Calculated properties

crystal  system  method  remark  energy of formation for charge state 0 [eV]  energy of formation for charge state -2 [eV]
interstitial O in amorphous In-Ga-Zn oxide (In:Ga:Zn = 2:3:1)  at a site where it rests at charge 0 as a peroxide ion, with O bonded to In at 2.11 Å, In at 2.17 Å, and O bonded to In at 2.12 Å, In at 2.12 Å, Fermi level at the conduction band minimum, against ½O2  HSE06 (relaxed in HSE06)  a learned potential made the glass; not checked against measurements, and a related check on crystals missed; one site in one model  1.31  -1.40